Calculated properties

With r²SCAN with semicore states, we obtain for a Ga atom (bonded to 4 O at 1.83 to 1.87 Å) (the 2nd highest in coupling of 3 such) in amorphous In-Ga-Zn-O (In:Ga:Zn = 1:4:1) (defect-free, melt-quenched sample 6) (remark: such values missed their lab check; a learned potential made the glass) a ⁷¹Ga quadrupolar coupling constant C_Q of -15.8 MHz.
With r²SCAN, we obtain for a Ga atom (bonded to 4 O; 3.01 Å from the defect) at interstitial H (charge -1; as H on metal; nearest metals Ga at 1.6 Å, Ga at 2.3 Å, Ga at 2.5 Å, Ga at 2.7 Å and Ga at 3.0 Å) in amorphous In-Ga-Zn-O (In:Ga:Zn = 2:3:1) (remark: such values missed their lab check; a learned potential made the glass; usually not the lowest form at this charge; the sign means little, as η is near 1) a ⁷¹Ga quadrupolar coupling constant C_Q of 8.2 MHz and an EFG asymmetry parameter η of 0.98.
Calculations on a Ga atom (bonded to 4 O; 2.38 Å from the defect) at an O vacancy (charge +2; the missing O was bonded to 3 Ga; nearest metals Ga at 1.8 Å, Ga at 2.0 Å, Ga at 2.4 Å, Ga at 3.2 Å and Ga at 3.2 Å) in amorphous Ga-Zn oxide (Ga:Zn = 5:1) with r²SCAN (remark: such values missed their lab check; a learned potential made the glass; the sign means little, as η is near 1) yield a ⁷¹Ga quadrupolar coupling constant C_Q of -14.6 MHz and an EFG asymmetry parameter η of 0.97.
Calculations on a Ga atom (bonded to 4 O; 3.85 Å from the defect) at an O vacancy (charge +2; the missing O was bonded to 3 Ga; nearest metals Ga at 1.8 Å, Ga at 2.1 Å, Ga at 2.8 Å, In at 3.1 Å and Ga at 3.5 Å) in amorphous In-Ga oxide (In:Ga = 1:2) with r²SCAN (remark: such values missed their lab check; a learned potential made the glass) yield a ⁷¹Ga quadrupolar coupling constant C_Q of -19.4 MHz and an EFG asymmetry parameter η of 0.41.
Calculations on a Ga atom (bonded to 4 O; 3.85 Å from the defect) at interstitial H (charge +1; as a hydroxyl; nearest metals Zn at 2.4 Å, In at 2.5 Å, Zn at 2.6 Å, Ga at 2.8 Å and Zn at 3.5 Å) in amorphous In-Ga-Zn-O (In:Ga:Zn = 1:3:2) with r²SCAN (remark: such values missed their lab check; a learned potential made the glass) yield a ⁷¹Ga quadrupolar coupling constant C_Q of 20.3 MHz and an EFG asymmetry parameter η of 0.34.
With HSE06 on r²SCAN geometries, we obtain for a Ga atom (bonded to 5 O; to 4 O without the defect; 2.53 Å from the defect) at interstitial H (charge -1; as a hydroxyl; nearest metals Ga at 2.4 Å, In at 2.5 Å, Ga at 2.5 Å, Zn at 2.6 Å and Zn at 2.6 Å) in amorphous In-Ga-Zn-O (In:Ga:Zn = 5:1:6) (remark: such values missed their lab check; a learned potential made the glass; it may ionize in a larger cell; metals trap two of the electrons, and in HSE06 such forms are almost never as stable as charge +1; includes a lasting rearrangement of the glass) a ⁷¹Ga quadrupolar coupling constant C_Q of -19.0 MHz.
Calculations on a Ga atom (bonded to 5 O; to 4 O without the defect; 2.45 Å from the defect) at interstitial H (charge +1; as a hydroxyl; nearest metals Ga at 2.4 Å, Ga at 2.6 Å, In at 2.8 Å, In at 3.1 Å and Zn at 3.3 Å) in low-density a-InGaZnO₄ (ρ = 5.24 g/cm³) with HSE06 on r²SCAN geometries (remark: such values missed their lab check; a learned potential made the glass; includes a lasting rearrangement of the glass; the sign means little, as η is near 1) yield a ⁷¹Ga quadrupolar coupling constant C_Q of 16.1 MHz.
Calculations on a Ga atom (bonded to 4 O at 1.83 to 1.88 Å) (the 2nd highest in coupling of 3 such) in amorphous Ga-Zn oxide (Ga:Zn = 1:1) (defect-free, quenched sample 6) with r²SCAN with semicore states (remark: such values missed their lab check; a learned potential made the glass) yield a ⁷¹Ga quadrupolar coupling constant C_Q of -12.1 MHz.
Calculations on a Ga atom (bonded to 4 O at 1.82 to 2.00 Å) in In-Ga-O in the amorphous phase (In:Ga at. ratio 1:5) (defect-free, melt-quenched sample 5) with LAK on r²SCAN geometries (remark: such values missed their lab check; a learned potential made the glass) yield a ⁷¹Ga quadrupolar coupling constant C_Q of 29.6 MHz.
Calculations on a Ga atom (neighbours O at 1.85, 1.87, 1.99 and 2.26 Å; H at 1.57 Å; nearest metal Ga at 3.12 Å; 1.57 Å from the defect) at an O vacancy holding one H (charge -1; as H on metal; the missing O was bonded to 1 In, 2 Ga and 1 Zn; nearest metals Ga at 1.8 Å, Ga at 2.2 Å, In at 2.5 Å, Ga at 3.0 Å and Zn at 3.2 Å) in amorphous In-Ga-Zn oxide (In:Ga:Zn = 3:2:1) with HSE06 on r²SCAN geometries (remark: such values missed their lab check; a learned potential made the glass; it may ionize in a larger cell; metals trap two of the electrons, and in HSE06 such forms are almost never as stable as charge +1; includes a lasting rearrangement of the glass) yield a ⁷¹Ga quadrupolar coupling constant C_Q of 22.6 MHz and an EFG asymmetry parameter η of 0.81.
With HSE06 on r²SCAN geometries, we obtain for a Ga atom (bonded to 4 O; 3.37 Å from the defect) at interstitial H (charge -1; as H on metal; nearest metals Zn at 1.7 Å, Ga at 1.7 Å, Ga at 2.8 Å, Ga at 3.0 Å and Ga at 3.4 Å) in amorphous Ga-Zn oxide (Ga:Zn = 2:1) (remark: such values missed their lab check; a learned potential made the glass; usually not the lowest form at this charge) a ⁷¹Ga quadrupolar coupling constant C_Q of 7.6 MHz.
Calculations on a Ga atom (bonded to 4 O at 1.81 to 1.86 Å) (the 2nd highest in coupling of 3 such) in In-Ga-O in the amorphous phase (In:Ga at. ratio 3:1) (defect-free, melt-quenched sample 7) with LAK on r²SCAN geometries (remark: such values missed their lab check; a learned potential made the glass) yield a ⁷¹Ga quadrupolar coupling constant C_Q of -10.3 MHz.